| formula | case | theory | remark | thermochemical threshold energy at 0 K [eV] |
|---|---|---|---|---|
| the gas-phase ion-pair formation e⁻ + AlMeCl → AlMe⁺ + Cl⁻ + e⁻ | - | PBE0-D3(BJ)//ωB97X-D3(BJ) | not checked against measurements | 7.86 |
| the gas-phase dissociative ionization e⁻ + dmbd → CH3C(CH2)C(CH2)2 + H⁺ + 2 e⁻ | parent molecule: 2,3-dimethyl-1,3-butadiene | PBE0-D3(BJ)//ωB97X-D3(BJ) | - | 17.32 |
| F⁺ fragment ion production via e⁻ + CHF₂O → HCOF + F⁺ + 2e⁻ in the gas phase | parent molecule: difluoromethoxy radical | PBE0-D3(BJ)//ωB97X-D3(BJ) | not checked against measurements | 18.68 |
| gas-phase DEA reaction CHFClI + e⁻ → CFClI + H⁻ | - | CCSD(T)//ωB97X-D3(BJ) | not checked against measurements | 3.34 |
| gas-phase dissociative ionization e⁻ + AlMe2Cl → AlMeCl⁺ + CH3 + 2 e⁻ | - | PBE0-D3(BJ)//ωB97X-D3(BJ) | not checked against measurements | 10.42 |
| gas-phase dissociative ionization e⁻ + Et2S2 → CH3CHSSCH2CH3⁺ + H + 2 e⁻ | parent molecule: diethyl disulfide | CCSD(T)//ωB97X-D3(BJ) | not checked against measurements | 10.44 |
| Br⁺ fragment ion production via e⁻ + TiCl₂Br₂ → TiCl₂Br + Br⁺ + 2e⁻ in the gas phase | - | CCSD(T)//ωB97X-D3(BJ) | not checked against measurements; some of this molecule's thresholds have a large triples correction | 14.98 |
| the gas-phase dissociative ionization e⁻ + NiF2 → NiF + F⁺ + 2 e⁻ | - | ωB97M-V//ωB97X-D3(BJ) | not checked against measurements | 22.45 |